First-principles data

C4Ga4Si [P63mc, no. 186] was studied in SevenNet-l3i5 (machine-learned potential), where its compression modulus equals 151 GPa.